Computed values

Crystal	Space group	System	Method	Remark	Result
Mo on Ta's site in amorphous Ru37Ta37N26	-	mean over sites	r²SCAN	not checked against measurements; a learned potential made the glass; some hops differ from the host atom's; only 2 sites gave a value; sites were chosen for an easy hop of the host's atom	binding energy of the solute–V_Ta pair at neighbouring sites (positive = bound) -0.04 eV; vacancy-mechanism activation energy referenced to Ta self-diffusion, ΔEm − Eb with Eb positive for attraction 0.09 eV
nitrogen substituting for oxygen in amorphous indium gallium zinc oxide (In:Ga:Zn = 5:1:3)	-	in place of an O atom that was bonded to two Zn (1.90, 2.10 Å) and two In (2.11, 2.15 Å)	HSE06	a learned potential made the glass; not checked against measurements, and a related check on crystals missed; the RPA puts such levels lower in energy; one site in one model	trap depth Ec − Et (+1/−1) 0.58 eV
amorphous Al₂O₃ with 7.2 OH/nm²	-	inhibitor layer of butanal (bound by butanal → C4H8O*), slab cell with a surface area of 1.11 nm²	optB88-vdW//r2SCAN+rVV10	r2SCAN+rVV10 missed its lab check on layers' densities and losses; one patch of a glass that a learned potential made; the slab has a lower form; this layer may not form	number of molecules per unit area at saturation (until sites run out or further molecules gain over 0.5 eV less than the first) 4.5 molecules per nm²
polar orthorhombic (Pca21) Hf0.5Zr0.5O2 with Ga on 3.12% of the cation sites, Sc on 3.12% of the cation sites and compensating vacancies on 1.56% of the O sites	-	stress-free, one quasi-random Hf15Zr15GaScO63 cell	HSE06 on r2SCAN+rVV10 geometries	not checked against measurements	calculated Eg (counting any defect levels) 5.06 eV
gas-phase reaction GeMe3(OtBu) → GeMe3(OH) + Me2C=CH2	-	-	CCSD(T)//PBE0-D3(BJ)	not checked against measurements	one-step enthalpic barrier at 298 K 250.6 kJ mol⁻¹
monoclinic ZrO₂	-	Li atom occupying a Zr lattice site	r²SCAN	-	no. of unpaired e⁻ (charge +1) 0.0; no. of unpaired e⁻ (charge 0) 1; no. of unpaired e⁻ (charge -1) 0.0; no. of unpaired e⁻ (charge -3) 0.0; Li local moment for q = 0 (PAW sphere) 0.00 μB
gas-phase dissociative ionization e⁻ + NbMe3 → NbMe2⁺ + CH3 + 2 e⁻	-	-	ωB97M-V//ωB97X-D3(BJ)	not checked against measurements	thermodynamic threshold (T = 0 K) 9.43 eV
polar orthorhombic (Pca21) ZrO2 with Mg on 3.12% of the cation sites and compensating vacancies on 1.56% of the O sites	-	(001) film at -2% biaxial strain, one quasi-random Zr31MgO63 cell, uniform polarization reversal with the polar and spacer layers swapping roles	PBEsol	not checked against measurements	barrier height for polarization switching 45.1 meV per formula unit; energy of the switched state referenced to the as-built state, dopants staying on the same sites 25.2 meV per formula unit; spontaneous polarisation along c, taken as half the switched charge 56.1 μC/cm²
platinum silicide (PtSi)	#62	free-standing wire, 0.64 nm across and running along [100],, Pt₆Si₆ per period, 12 atoms in total	RPBE on rescaled r2SCAN geometries	this method missed its lab check on elements' work functions; partly reconstructed from the ideal cut; counted from a Fermi level inside its gap	electron work function 4.60 eV
gas-phase reaction Ru(C6H6)(chd) → Ru(C6H6) + chd	-	chd: 1,3-cyclohexadiene	a collision-limit estimate on r2SCAN-D4//PBE0-D3(BJ) with Lindemann falloff	not checked against measurements; the products need a change of spin	log10 of the upper-bound rate coefficient in s⁻¹ (300 °C, 100 Pa N₂ buffer gas) -12.4
Si dangling bond backed by two C and one N near the nitrided SiO₂/4H-SiC(11-20) interface	-	0.6 Å into the 4H-SiC from interface 1, total charge 0, reaction: Si-H + HF → Si-F + H2	HSE06 + transition-state theory with a kT/h prefactor	one path at one site in one model; an end point may not be fully relaxed; the products have a lower arrangement; not checked against measurements	common logarithm of the zero-point-corrected back-reaction rate in s⁻¹ at 125 °C -9.5; common logarithm of the zero-point-corrected back-reaction rate in s⁻¹ at 400 °C -0.1
gas-phase dissociative ionization e⁻ + SnMeBr → SnMe + Br⁺ + 2 e⁻	-	-	CCSD(T)//ωB97X-D3(BJ)	not checked against measurements	thermodynamic threshold (T = 0 K) 15.08 eV
amorphous InGaO_x (In/Ga = 1/1)	-	O atom (neighbours In at 2.09 Å (which has 6 O), In at 2.11 Å (6 O), In at 2.24 Å (5 O), In at 2.26 Å (6 O); 3.19 Å from the defect) at an O vacancy (charge +2; the missing O was bonded to 1 In and 2 Ga; nearest metals Ga at 1.9 Å, In at 2.5 Å, Ga at 2.7 Å, In at 3.4 Å and Ga at 3.5 Å)	r2SCAN with half a core hole	such values missed their lab check; a learned potential made the glass; includes a lasting rearrangement of the glass	shift in the O K-edge absorption threshold with respect to the same atom without the defect 0.22 eV; ΔE_centroid (O K-edge XAS, relative to the same atom without the defect) 0.27 eV
amorphous SiO₂ with 4.1 OH/nm²	-	reaction O-[C5H13O2Si]* + HfI4 → O-HfI3* + [C5H13O2Si]I at a full inhibitor layer of trimethoxy(propyl)silane (bound by Si(nPr)(OMe)3 + H* → SiC5H13O2* + CH4O; 2.8 per nm²), slab cell with a surface area of 1.45 nm²	r2SCAN+rVV10	an unconfirmed saddle; one patch of a glass that a learned potential made; the slab has a lower form	q_Bader of the reacting O atom at the transition state -1.56 e; q_Bader of the reacting Si atom at the transition state 3.14 e; q_Bader of the reacting Hf atom at the transition state 2.27 e; q_Bader of the reacting I atom at the transition state -0.56 e
the aqueous cleavage of the Si-O bond of Si(OSiH3)2F-OSiH3 (a cluster model of SiO2) by NH3	-	3 further explicit waters, etchant at 1 mol/L, associative path	r2SCAN-D4/SMD//B3LYP-D4	this method missed its lab check	free energy of adduct intermediate IM3 with respect to the isolated reactants at 25 °C 63.2 kJ mol⁻¹; free energy ΔG of the fourth reaction intermediate referenced to infinitely separated reactants (adduct, 25 °C) 63.0 kJ mol⁻¹; free energy of the product complex with respect to the isolated reactants at 25 °C 33.3 kJ mol⁻¹
dissociative ionization of gaseous GeH₃Br into GeH₃ + Br⁺ + 2 e⁻ by electron impact	-	-	ωB97M-V//ωB97X-D3(BJ)	not checked against measurements	thermodynamic threshold (T = 0 K) 15.13 eV